First-principles data

r²SCAN+rVV10 gives a surface Rh atom (bonded to 9 Rh, and to C and Si of the adsorbate; 0.3 Å above the adsorbate-free surface's top heavy atom) beside reacted SiMe3Cl (split into C2H6Si (on Rh), CH3 (on Rh) and Cl (on Rh)) on adsorbate-free Rh(111) (coverage 1.01 per nm²) (remark: other products may be lower) a shortest Rh-Rh bond distance of 2.62 angstrom, a maximum Rh–Rh bond length of 2.88 angstrom, a length of the Rh-C bond to the adsorbed species of 2.12 angstrom and a length of the Rh-Si bond to the adsorbed species of 2.36 angstrom.